Calculated properties

Calculations on rhombohedral K2Ba2Pt intermetallic (R3m) with r²SCAN+rVV10, from the optical spectrum yield a plasma frequency of the conduction electrons of 2.74 eV.
Calculations on rhombohedral calcium yttrium sulfide CaYS2 (R-3m) with r²SCAN+rVV10, from the optical spectrum yield a plasma frequency of the conduction electrons of 4.74 eV.
With r²SCAN, from the optical spectrum, we obtain for monoclinic vanadium nickel phosphide VNi4P16 (C2/c) a plasma frequency of the conduction electrons of 1.73 eV.
With r²SCAN+rVV10, from the optical spectrum, we obtain for rhombohedral Ba3SrPtHg3 intermetallic (R-3m) a plasma frequency of the conduction electrons of 4.54 eV.
Calculations on hexagonal CaZn2 intermetallic (P6/mmm) (wavelength: 633, thickness: 10) with PBEsol, from the optical spectrum yield a plasma frequency of the conduction electrons of 6.46 eV.
With r²SCAN, from the optical spectrum, we obtain for Sr2PdSiC6 (P-6m2) a plasma frequency of the conduction electrons of 3.95 eV.
Calculations on orthorhombic Mg5Ga3Sn intermetallic (Amm2) with r²SCAN, from the optical spectrum yield a plasma frequency of the conduction electrons of 4.99 eV.
With r²SCAN, from the optical spectrum, we obtain for orthorhombic scandium cobalt silicide ScCoSi (Pnma) a plasma frequency of the conduction electrons of 1.53 eV.